First-principles data

[PET-OMat-S (machine-learned potential)] LaCoInGaBi (P-1), Pmmm site ordering: atomic volume = 24.7 Å³ per atom
[PBEsol] Ru-Pd-Zn compound RuPd4Zn5 (P4/mmm): atomic volume = 13.6 Å³ per atom